DFT results

compound, space group, theory, remark, result
NaVF3, "Pnma, orthorhombic", r2SCAN+U, -, largest atomic magnetic moment 2.27 Bohr magnetons; J_s 0.00 T; magnetic energy difference ΔE = E_other − E_FM (lowest-energy other order) -4 meV per magnetic atom
Cu3FeO3, "Amm2, orthorhombic", r2SCAN+U, -, largest atomic magnetic moment 3.82 Bohr magnetons; J_s 0.00 T; magnetic energy difference ΔE = E_other − E_FM (lowest-energy other order) -117 meV per magnetic atom
Hf3Co4Al, P4/mmm, r2SCAN, -, largest atomic magnetic moment 1.19 Bohr magnetons; J_s 0.30 T; Fermi-level spin polarization magnitude 89 %; magnetic energy difference ΔE = E_other − E_FM (lowest-energy other order) 64 meV per magnetic atom
cubic BaOsO3, -, PBEsol, -, largest atomic magnetic moment 0.33 Bohr magnetons; J_s 0.14 T; Fermi-level spin polarization magnitude 9 %; magnetic energy difference ΔE = E_other − E_FM (lowest-energy other order) 6 meV per magnetic atom
YMnInO5, "P21/c, monoclinic", r2SCAN+U, the magnetic order is undecided, largest atomic magnetic moment 2.61 Bohr magnetons; J_s 0.37 T; magnetic energy difference ΔE = E_other − E_FM (lowest-energy other order) 0.0 meV per magnetic atom
NbRh3Bi12, R-3, r2SCAN, -, largest atomic magnetic moment 1.13 Bohr magnetons; J_s 0.00 T; Fermi-level spin polarization magnitude 0.00 %; magnetic energy difference ΔE = E_other − E_FM (lowest-energy other order) -32 meV per magnetic atom
AuCrF3, P4mm, r2SCAN+U, -, largest atomic magnetic moment 2.53 Bohr magnetons; J_s 0.00 T; Fermi-level spin polarization magnitude 0.00 %; magnetic energy difference ΔE = E_other − E_FM (lowest-energy other order) -55 meV per magnetic atom
ReCo2Pt, "I-4m2, tetragonal", r2SCAN, -, largest atomic magnetic moment 1.66 Bohr magnetons; J_s 0.00 T; Fermi-level spin polarization magnitude 0.00 %; magnetic energy difference ΔE = E_other − E_FM (lowest-energy other order) -6.7 meV per magnetic atom